* Ta2TiO6 [P42/mnm, #136], (001) facet, film thickness 17.8 Å: PBEsol E_vac − EF 3.54 eV
* CaZn2Al2 [I4/mmm], (100) surface, 4.1 Å film: PBEsol E_vac − EF 3.76 eV
* NbTe4 [P4/mcc, #124], (100) facet, film thickness 13.0 Å: r²SCAN+SOC E_vac − EF 4.90 eV
* Au6AgIn2, (100) film, ~9 Å thick, outermost In replaced by Cd: PBEsol E_vac − EF 4.51 eV
* Ta2Pd4Au3 [C2/m, #12], (100) facet, film thickness 8.4 Å: HSEsol E_vac − EF 4.11 eV
* Zr3GeO [Cmcm, #63], (110) facet, film thickness 10.1 Å: vdW-DF2 E_vac − EF 3.94 eV
* Ba2Pt3, (110) film, about 7 Å thick, with Pd for the outermost Pt: r2SCAN E_vac − EF 2.90 eV
* Zr2PtSi2 [P4/mbm], (100) surface, 9.5 Å film: HSE06 E_vac − EF 3.51 eV
* Fe3PtNi2, (110) film, about 7 Å thick, orientation given in the ordered crystal's axes, with tungsten in place of the outermost iron: PBEsol E_vac − EF 4.86 eV
* MnP-type VS, (110) facet, film thickness 6.9 Å: vdW-DF-cx E_vac − EF 3.98 eV
* Ca2PtP, (010) film, approximately 9 Å thick, indexed in the unit cell of the ordered structure: HSE06 (remark: doubtful: this k-mesh is coarse for a metal) E_vac − EF 2.98 eV
* CrMoAs2 [Pmc21], (010) surface, 12.5 Å film: r2SCAN E_vac − EF 3.34 eV